First-principles data

A surface N atom (bonded to 3 Al, and to Zr of the adsorbate; level with the adsorbate-free surface's top heavy atom; one of 2 alike) beside intact adsorbed ZrCl4 on pristine AlN(10-10) (adsorbate coverage of 1.08 per nm²) was studied in r2SCAN ΔSCF on r2SCAN+rVV10 geometries (remark: its lab check passed, but had no case like this), where its N 1s BE (vs. E_vac of the adsorbate-free surface, one-point calibration to experiment) equals 401.44 eV, its N 1s binding energy shift relative to the substrate peak equals 0.33 eV, its N 1s CLS in the initial-state approximation, relative to the substrate peak equals 0.52 eV and its N 1s final-state shift vs. the substrate line equals -0.19 eV.